{"compound": "CH3N3O2Se", "space_group": "P-1", "method": "DSH", "calculated direct gap Eg,dir [eV]": 7.283}
{"compound": "Pb2Cd6Se7S", "space_group": "Cm", "method": "MS0", "calculated direct gap Eg,dir [eV]": 0.963}
{"compound": "In4SiO8", "space_group": "C2/m", "system": "at 12 GPa", "method": "HSE06", "calculated direct gap Eg,dir [eV]": 3.238}
{"compound": "Sn2TeSe6", "space_group": "P-31m", "method": "PBEsol+SOC", "calculated direct gap Eg,dir [eV]": 0.967}